Calculated properties

Task: estimate the rev-vdW-DF2//r2SCAN+rVV10 result for the reaction In(CH3)3(g) → In(CH3)2* + CH3* (dissociative adsorption; In(CH3)2 goes to the P atom and CH3 to the In atom) at two bonded surface atoms (bare In and bare P) on InP(110) (clean surface) (calculated in a cell of 1.47 square nanometers) (remark: not checked against measurements).
Answer: initial-state adsorption energy ΔE$_{ads}$ (negative if energetically favourable) -1.16 eV

Task: estimate the rev-vdW-DF2//r2SCAN+rVV10 result for the etch step (*N)2(*NH)SiF + FNO(g) → (*N)2SiF2 + *NH(NO) (FNO breaking the Si-N back bond (to *NH)) on β-Si3N4(0001) with 6.0 F and 6.0 NH per nm² (1.50 nm² cell) (remark: not checked against measurements).
Answer: binding energy of the reactant to the surface (negative if bound) -0.30 eV and product energy relative to the separated reactants 0.87 eV

Task: estimate the r2SCAN+rVV10 result for the etch step (*Si)(*SiH)2Si• + IF5(g) → (*Si)(*SiH)2SiF + IF4(g) (the dangling bond taking F from IF5) on Si(110), with one H on each top Si atom (1.25 nm² cell) (remark: not checked against measurements).
Answer: binding energy of the reactant to the surface (negative if bound) -0.43 eV and E(separated products) − E(separated reactants) -1.69 eV

Q: What does HSE06-D3(BJ)//r2SCAN+rVV10 give for the reaction H2S(g) → SH* + H* (dissociative adsorption; SH goes to the In atom and H to the As atom) at two bonded surface atoms (bare In and bare As) on clean (110) face of InAs (cell cross-section 1.57 nm² parallel to the surface) (remark: not checked against measurements)?
A: The binding energy before reaction (negative if bound) is -0.88 eV and the reaction energy from separated reactants to product is -0.92 eV.